Calculated properties

Task: estimate the r²SCAN result for MnNiCu [I4mm].
Answer: theoretical bandgap energy 0.00 eV

Task: estimate the PET-OMAD-S (machine-learned potential) result for scandium tantalate (ScTaO4) [I-4m2] (under uniaxial strain of -1.5% in the [001] direction).
Answer: strain energy E_s 1.148 meV atom⁻¹ and uniaxial stress (+ tensile, − compressive) -1.890 GPa